With DFT (r2SCAN), we obtain for an In atom (with a share of the trapped electrons; neighbours O at 2.13, 2.22, 2.25 and 2.27 Å; nearest metal In at 3.02 Å; 1.81 Å from the defect) at an O vacancy (charge 0; the missing O was bonded to 3 In; nearest metals In at 1.8 Å, In at 1.9 Å, In at 2.2 Å, Zn at 3.4 Å and Zn at 3.5 Å) in indium zinc oxide (amorphous, 5 In per 1 Zn) (remark: such values missed their lab check, which had only other elements; a learned potential made the glass; it may ionize in a larger cell; includes a lasting rearrangement of the glass) an indium-115 quadrupolar coupling C_Q of -147 MHz and a η (EFG) of 0.38.
With LAK on r²SCAN geometries, we obtain for an In atom (bonded to 6 O; to 5 O without the defect; 2.75 Å from the defect) at interstitial H (charge -1; as a hydroxyl; nearest metals Ga at 2.6 Å, Ga at 2.7 Å, In at 2.7 Å, In at 2.8 Å and In at 3.2 Å) in amorphous 3:1:1 indium-gallium-zinc oxide (remark: such values missed their lab check, which had only other elements; a learned potential made the glass; metals trap two of the electrons, and in HSE06 such forms are almost never as stable as charge +1) an indium-115 quadrupolar coupling C_Q of -144 MHz.
With LAK on r²SCAN geometries, we obtain for an In atom (bonded to 5 O and 1 H; to 6 O without the defect; 2.17 Å from the defect) at an O vacancy holding two H (charge +2; as one H on metal and a hydroxyl; the missing O was bonded to 2 In and 1 Ga; nearest metals Ga at 1.9 Å, In at 2.2 Å, In at 2.2 Å, In at 3.4 Å and In at 3.7 Å) in indium gallium oxide (amorphous, 2 In per 1 Ga) (remark: such values missed their lab check, which had only other elements; a learned potential made the glass) an indium-115 quadrupolar coupling C_Q of -329 MHz.
With DFT (r2SCAN), we obtain for an In atom (bonded to 4 O; to 5 O without the defect; 3.68 Å from the defect) at an O vacancy (charge +2; the missing O was bonded to 1 In and 2 Ga; nearest metals In at 2.4 Å, Ga at 2.9 Å, In at 3.3 Å, Ga at 3.4 Å and Ga at 3.5 Å) in amorphous In-Ga oxide (In:Ga = 1:1) (remark: such values missed their lab check, which had only other elements; a learned potential made the glass; includes a lasting rearrangement of the glass; the sign means little, as η is near 1) an indium-115 quadrupolar coupling C_Q of 256 MHz and a η (EFG) of 0.94.